{"formula": "Ni3Si", "sg": "Pm-3m", "case": "O migration by the interstitial mechanism, under 1 bar each of H2O and H2, as if the solution stayed dilute and no compound formed", "xc": "r²SCAN+rVV10 + harmonic transition-state theory on rescaled r²SCAN geometries and vibrations", "remark": "not checked against measurements", "log10 P (permeability in atoms/m/s, T = 100 °C)": -35.8, "log10 P (permeability in atoms/m/s, T = 400 °C)": -10.7, "log10 P (permeability in atoms/m/s, T = 800 °C)": 1.1}
{"formula": "amorphous Si3N4 surface with 4.3 NH2 nm⁻² and 4.3 NH nm⁻²", "case": "MoO2Cl2 adsorbed on a full inhibitor layer of acetic acid (bound by AcOH + NH2* → C2H3O2* + NH3; 4.3 per nm²), less one molecule per cell,, simulation cell cross-section 1.16 nm²", "xc": "optB88-vdW//r²SCAN+rVV10", "remark": "not checked against measurements; one patch of a glass that a learned potential made; the slab has a lower form", "adsorption energy of the intact molecule, negative when bound [eV]": -1.29}
{"formula": "initially bare amorphous Al2O3, after adsorbing 2.7 HF per nm²", "case": "1.11 nm² cell", "xc": "r²SCAN+rVV10", "remark": "a rebuilt layer, which a real surface needn't reach; one patch of a glass that a learned potential made", "ΔV_vac relative to the unmodified surface, referenced to the bulk-like potential in the slab interior [eV]": 0.63}
{"formula": "gas-phase dissociative electron attachment e⁻ + TaO(OMe) → Ta(OMe) + O⁻", "xc": "r²SCAN-D4//ωB97X-D3(BJ)", "remark": "not checked against measurements", "thermodynamic threshold energy at 0 K [eV]": 7.01}
{"formula": "gaseous GeHI", "case": "name: iodogermylene", "xc": "PBE0-D3(BJ)//ωB97X-D3(BJ)", "remark": "not checked against measurements; probably a little low, as the bonds to iodine come out too short", "EA_v [eV]": 1.39, "vertical detachment energy (VDE) of the anion [eV]": 1.64}
{"formula": "interstitial H near the interface of SiO2 on the polar faces of 4H-SiC (model 3)", "case": "5.0 Å into the 4H-SiC from interface 1, the Si face, (0001), of 4H-SiC against SiO2, bonded to 1 C + 1 Si at charge +1, bonded to 4 Si at charge -1", "xc": "TASK", "remark": "one site in one model; its depth differs with its charge; the same calculation in HSE06 missed its lab check", "+1/-1 CTL referenced to the 4H-SiC VBM [eV]": 1.56}
{"formula": "a free-standing (001) film of 6 cation layers cut from monoclinic (P21/c) HfO2", "case": "2×1 cell, bare, doped with 2 N for O and 1 O vacancy per 53 Å² cell, dopants in the second cation layer", "xc": "one-shot HSE06 on r²SCAN+rVV10 orbitals and geometries", "remark": "not checked against measurements; the k-mesh can miss a band edge", "ionisation energy I for the face near the dopant sites [eV]": 7.59, "VBM depth below the far-side vacuum level [eV]": 7.78, "electron affinity χ on the dopant side [eV]": 3.18, "electron affinity E_ea of the film face away from the dopants [eV]": 3.37, "calculated E_gap (counting any surface states) [eV]": 4.41}
{"formula": "reaction BC* → B* + C* on Si-terminated C54-TiSi2(111)", "xc": "rev-vdW-DF2", "remark": "this method missed its lab check; the saddle has no imaginary mode on a rigid slab; the surface itself rearranges", "forward barrier E_a,fwd, referenced to the adsorbed reactant [eV]": 1.68}
{"formula": "beta-gallium sesquioxide", "case": "P substituting for O (PO), charge 0, spin 1/2, on the O site with 3 Ga at a mean 1.91 Å, about Cs symmetry, nucleus: Ga with 4 O at 1.84 to 1.87 Å, 3.06 Å from the atom with the most spin, mean of 2 alike", "xc": "r²SCAN on HSE06 geometries", "remark": "this charge is never the stable one", "⁶⁹Ga nuclear quadrupole coupling eQV_zz/h [MHz]": 18.1, "local spin population from Voronoi analysis [electrons]": 0.009}
{"formula": "aqueous-phase [Zn(C4H5O6)(H2O)4]+", "case": "octahedral, singlet, ligand bound by 1 alcohol OH and 1 carboxyl O, protonated at alcohol O, carboxyl O and coordinated alcohol O; ligand, in any protonation state: L-tartrate", "xc": "B3LYP-D4/C-PCM with no outer waters", "bond length r(Zn–O) to the ligand's carboxyl group [Å]": 2.044, "bond length from Zn to the ligand's alcohol OH [Å]": 2.189, "shortest Zn–OH2 bond length [Å]": 2.109, "d_max(Zn–OH2) [Å]": 2.151}
{"formula": "amorphous In-Zn oxide (In:Zn = 1:1)", "case": "O atom (neighbours Zn at 2.05 Å (which has 4 O), Zn at 2.07 Å (4 O), In at 2.26 Å (6 O), In at 2.37 Å (6 O); 3.35 Å from the defect) at an O vacancy holding one H (charge -1; as H on metal; the missing O was bonded to 4 In; nearest metals In at 1.9 Å, In at 2.1 Å, In at 2.3 Å, In at 2.6 Å and Zn at 3.1 Å)", "xc": "r²SCAN ΔSCF", "remark": "not checked against measurements; a learned potential made the glass; it may ionize in a larger cell; metals trap two of the electrons, and in HSE06 such forms are almost never as stable as charge +1; without the cell's charged background, about 0.2 eV higher per unit of positive charge", "ΔBE(O 1s) relative to the O mean in the defect-free film [eV]": -0.73}
{"formula": "nickel-doped penta-PdS2 monolayer, nickel on the palladium site, free-standing", "xc": "dielectric-dependent range-separated hybrid r²SCAN", "stable charge state at midgap Fermi level [e]": 0.00, "stable charge state, max. [e]": 0.00, "lowest accessible stable charge state q [e]": -1}
{"formula": "gas-phase reaction SiCl(CH3)3 + Si(NH2)4 → Si(CH3)3(NHSi(NH2)3) + HCl", "case": "second reactant: a molecular model of an amino group; surface modeled: silicon nitride", "xc": "PBE0-D3(BJ)//ωB97X-D3(BJ)", "remark": "not checked against measurements", "singlet TS enthalpy at 298 K with respect to the isolated reactants (step 2 of 2) [kJ/mol]": -5.4}
{"formula": "a single Ti adatom on bare InP(110)", "case": "including any reaction with the surface", "xc": "HSE06+D3(BJ)//r²SCAN+rVV10", "remark": "the same calculation in r2SCAN+rVV10 missed its lab check; it reacts with the surface, and a lower structure may well be missing", "adatom adsorption energy vs. free atom, sign chosen so that positive means bound [eV]": 4.21}
{"formula": "the asymmetric 55.9° tilt grain boundary about [110], (-1 1 11)/(-7 7 5) in CsCl-type NiAl", "xc": "LAK + Landauer transport", "remark": "the same calculation in r2SCAN missed its lab check on pure metals' clean boundaries; a form of nearly equal energy has another resistance", "RA product [fΩ m²]": 0.823, "average reflection probability R for electrons incident from the (-1 1 11) grain [%]": 43.3, "average reflection probability R for electrons incident from the (-7 7 5) grain [%]": 48.1, "specific Landauer conductance (per unit area) [×10¹⁵ S/m²]": 0.5550}
{"formula": "amorphous InGaZnO4 with an O vacancy", "case": "averaged over 6 sites whose O site has 2 Ga and 1 Zn neighbours", "xc": "HSE06 hybrid DFT", "remark": "a learned potential made the glass; not checked against measurements; the RPA puts such levels lower in energy; some of its traps are shallow in r2SCAN, and may ionise in a larger cell", "ε(+2/0) referenced downward from E_CBM, both charge states constrained to one site [eV]": -0.24}